[DFT-r2SCAN] chalcopyrite lithium gallium ditelluride: energy of the cheapest swap of two unlike atoms = 1.17 eV
[DFT-r2SCAN] Zr3TaZn8 (#160): energy of formation = -0.3 eV per atom
[r2SCAN+rVV10] layered LiCrO2 (R-3m), (10-14) surface: semilocal ionisation energy = 4.41 eV, semilocal electron affinity = 1.45 eV
[DFT-r2SCAN] Tc4Fe3Ga2 (#2), no spin: density = 10.04 g/cm³, cohesive energy = 4.74 eV/atom, states at Fermi level = 1.101 per eV per atom
[r2SCAN+rVV10] La3Pt4Al7 (#12): density = 8.44 g/cm³, energy above competing phases = 46 meV/atom, cohesive energy = 5.52 eV/atom, states at Fermi level = 0.48 per eV per atom
[r2SCAN+U] Sr16RuV7O32 (C2/m): net moment = 0.0 μB per atom
[r2SCAN+rVV10] TlAgTiTe3 (#11): density = 7.36 g/cm³, energy above competing phases = 6 meV/atom, cohesive energy = 3.52 eV/atom
[DFT-HSE06] AgCuZnSnTe4 (#82): calculated band gap = 0.9 eV
[DFT-r2SCAN] β-Ti3Au (Pm-3n): density = 8.58 g/cm³, energy above competing phases = -108 meV/atom, cohesive energy = 4.73 eV/atom, states at Fermi level = 0.85 per eV per atom
[DFT-r2SCAN] Y9In3N2(0001) surface (#164): adsorption energy of whole H2 in r2SCAN = -0.18 eV
[DFT-r2SCAN] La4Pt3Ga (#25): bulk modulus = 77 GPa
[RPBE] GdCd2Sn (P4/mmm), (111) surface, slab: large: adsorption energy of H by RPBE = -0.17 eV, adsorption energy of Cl by RPBE = -1.81 eV, adsorption energy of H less that of Cl by RPBE = 1.63 eV
[DFT-r2SCAN] NbW7(100) surface (#123) (remark: on the NbW3 side of (100), with the saddle 0.37 eV below the gas): barrier to splitting gaseous H2O in r2SCAN = 0.00 eV
[DFT-r2SCAN] tetraboron carbide (B4C) (#8): calculated least direct gap = 3.50 eV [expt.: B4C (R-3m): band gap = 2.09 eV (boron carbide, exact stoichiometry not stated; later revised value)]
[DFT-r2SCAN] BaZn2Sb2 (#62): shear modulus = 24 GPa, Young's modulus = 61 GPa
[DFT-r2SCAN] Sr4Ca11VO16 (#139): density = 3.95 g/cm³, energy above competing phases = 77 meV/atom, cohesive energy = 5.54 eV/atom
[the study of adsorption in HSE06+D4 (starting from r2SCAN's structures)] Ti3Ru4Si (R-3m), (01-18) surface: adsorption energy of CO by HSE06+D4 = -2.70 eV
[HSE06+D3] Li2PO2N (#36): calculated band gap = 7.9 eV
[r2SCAN+rVV10] Ga2GeTe(110) surface (#122): surface energy = 0.7 J/m²
[DFT-r2SCAN] CuGe2Sb3(001) surface (#9): surface energy = 0.6 J/m²
[DFT-r2SCAN] Zr2TaC3(001) surface (#139): work function = 3.1 eV
[r2SCAN+rVV10] Sc3Al2B2 (#65): volume = 15 Å³ per atom
[DFT-r2SCAN] MgAg4In (C2/m): energy of formation = -0.1 eV per atom
[DFT-HSE06] ZnAl2Se2S2 (#5): calculated least direct gap = 3.61 eV, calculated band gap with spin-orbit coupling = 3.54 eV
[r2SCAN+rVV10] In7AlAs8 (#216): density = 5.42 g/cm³, energy above competing phases = 8 meV/atom, cohesive energy = 3.31 eV/atom
[r2SCAN+rVV10] Rh7WSe36Cl24 (#1): volume = 26 Å³ per atom
[DFT-r2SCAN] ilmenite-type sodium metabismuthate: net moment = 0.0 μB per atom
[DFT-r2SCAN] U3Co2Ni4 (Cmcm), (010) surface, slab: large: adsorption energy of H by r2SCAN = -0.93 eV, adsorption energy of CO by r2SCAN = -2.482 eV, adsorption energy of H less that of CO by r2SCAN = 1.55 eV
[DFT-r2SCAN] LiHf2Al3 (#166): bulk modulus = 108 GPa
[r2SCAN+rVV10] Th4Ge3Se (#139): density = 9.22 g/cm³, energy above competing phases = -2 meV/atom, cohesive energy = 6.22 eV/atom, states at Fermi level = 0.41 per eV per atom
[DFT-r2SCAN] O3-LiMoO2(0001) surface: surface energy = 0.1 J/m²
[r2SCAN+rVV10] CrSI (Pmmn): calculated excess of a free layer's least direct gap over its band gap = 0.11 eV, depth of a free layer's highest filled level below the vacuum's = 6.01 eV, step in the vacuum level across a free layer = 0.00 eV, calculated excess of a free layer's band gap over the crystal's = 0.21 eV, net moment of a free layer = 34.5 μB per nm²